Within GGA-PBEsol, MgIn2HfO6 (space group #164) (+1.5% uniaxial strain along [11-20]) is found to have an energy relative to the unstrained cell of 1.025 meV/atom and a uniaxial stress, positive in tension of 1.784 GPa.
Within r²SCAN, W2NbCrN4 (space group #156) (-2% biaxial strain in the (0001) plane) (remark: doubtful) is found to have an energy relative to the unstrained cell of 19.27 meV/atom.
Within GGA-PBEsol, ordered Sc0.5In0.5N (space group #166) (+2% biaxial strain in the (0001) plane) is found to have an energy relative to the unstrained cell of 12.21 meV/atom and a mean in-plane stress, positive in tension of 8.158 GPa.
Mg3ZnO4 (space group P4/mmm) (-2.4% uniaxial strain along [001]) was studied in rigid-ion Morse (force field), where its energy relative to the unstrained cell equals 4.663 meV/atom and its uniaxial stress, positive in tension equals -6.890 GPa.
Within PET-MAD-S 1.6 (machine-learned potential), ordered Hf0.25Zr0.25Ti0.5O2 (space group #35) (-0.5% uniaxial strain along [100]) is found to have an energy relative to the unstrained cell of 0.356 meV/atom and a uniaxial stress, positive in tension of -2.000 GPa.
PbBi6Te10 (space group #166) (-0.75% biaxial strain in the (0001) plane) was studied in PBE+D3(BJ), where its energy relative to the unstrained cell equals 0.887 meV/atom and its mean in-plane stress, positive in tension equals -0.503 GPa.
CoNiCu2 (space group Pmm2) (+1% uniaxial strain along [100]) was studied in MACE-MPA-0 (machine-learned potential), where its energy relative to the unstrained cell equals 0.631 meV/atom and its uniaxial stress, positive in tension equals 1.740 GPa.
HgS (space group #186) (+2% uniaxial strain along [11-20], other dimensions held) was studied in Stillinger-Weber (force field), where its energy relative to the unstrained cell equals 3.163 meV/atom and its uniaxial stress, positive in tension equals 1.992 GPa.
wurtzite SiGe (space group P63mc) (+1.2% uniaxial strain along [11-20]) was studied in LDA, where its energy relative to the unstrained cell equals 1.489 meV/atom and its uniaxial stress, positive in tension equals 1.923 GPa.
ordered InSe0.5S0.5 (space group #160) (-0.75% uniaxial strain along [0001]) was studied in PET-OMat-S+D3(BJ) (machine-learned potential), where its energy relative to the unstrained cell equals 0.121 meV/atom and its uniaxial stress, positive in tension equals -0.167 GPa.
Within PBE+D3(BJ), I-AuBr (+2% biaxial strain in the (110) plane) is found to have an energy relative to the unstrained cell of 1.052 meV/atom and a mean in-plane stress, positive in tension of 0.300 GPa.
Within GGA-PBE, ordered Hf0.5Zr0.5O2 (space group #115) (-1.5% uniaxial strain along [001]) is found to have an energy relative to the unstrained cell of 2.334 meV/atom and a uniaxial stress, positive in tension of -4.254 GPa.